Task: estimate the DFT-r2SCAN result for the (01-12) surface of trigonal Ag3In2 [P-3m1].
Answer: work function 4.38 eV